Computed values

[r²SCAN+D4] ZnBeS2 (Cm), (010) surface, t_film = 7.2 Å: surface energy = 0.69 J/m²
[HSE06] WMoS3Se, Sb substituting for Se in a sheet, 1 in 6 (remark: doubtful: the cell isn't fully relaxed): calculated widest gap near the Fermi level = 1.900 eV, calculated gap between filled and empty levels = 0.000 eV
[PET-OMAD-S (machine-learned potential)] PtRu6 (R-3m): volume = 13.6 Å³ per atom
[PBEsol] ZnIr3 (P-6m2): density of states within about 0.2 eV of the Fermi level = 0.910 states/eV per atom, mean Fermi velocity = 4.162 10⁵ m/s, shear modulus (Hill average) = 141.4 GPa, Young's modulus (Hill average) = 367.3 GPa, elastic constant C11 = 552.3 GPa, elastic constant C12 = 189.3 GPa
[r²SCAN+rVV10] Al2VTi (I4/mmm), neutral vacant aluminum site (Va_{Al}), periodic cell with 36 atoms: density of states within about 0.4 eV of the Fermi level = 0.685 states/eV per atom
[MACE-MPA-0+D3(BJ) (machine-learned potential)] VAg2KO4 (I-42m): volume = 15.4 Å³ per atom
[PBEsol] Hg2ZnO3 (Cmc21), (100) surface, 10.5 Å film: surface energy = 0.46 J/m²
[r2SCAN] Lu2Si2O7 (C2/m), substitutional barium impurity at the lutetium site (BaLu), 1 out of 6: lattice constant a = 6.871 Å, lattice constant b = 9.030 Å, lattice constant c = 4.713 Å, mean distance from the doped site to its 6 nearest neighbours = 2.666 Å, change in volume per atom = 3.915 %